* rhombohedral CaCoNi2Ga4 [R-3m], (11-20) surface, 4.0 Å thick layer: HSE12s (remark: doubtful: it includes the strain energy of another functional's geometry) γ_surf 1.23 J/m2
* tetragonal ZrCrB [P4/nmm], (001) surface, 13.4 Å thick layer: PBEsol γ_surf 1.94 J/m2
* Sr2ZnPBi [P21/m], (010) surface, 8.9 Å film: HISS+SOC (remark: doubtful: it includes the strain energy of another functional's geometry) γ_surf 0.78 J/m2
* tetragonal Cs5HF4 [I4/m], (110) surface, 20.1 Å thick layer: r2SCAN γ_surf 0.23 J/m2
* tetragonal Hf3Mn2Pd [P4/mmm], (101) surface, 9.0 Å thick layer: PBEsol γ_surf 2.42 J/m2
* BaCuSi [P4/nmm], (100) surface, 4.2 Å film: HSE06 (remark: doubtful: it includes the strain energy of another functional's geometry) γ_surf 0.71 J/m2
* monoclinic AuCu2NiSn2 [C2/m], (100) surface, 6.5 Å thick layer: HSE03 (remark: doubtful: it includes the strain energy of another functional's geometry) γ_surf 0.84 J/m2
* orthorhombic InAu2Sb [Pmmn], (100) surface, 4.3 Å thick layer: LDA (remark: doubtful: it includes the strain energy of another functional's geometry) γ_surf 0.97 J/m2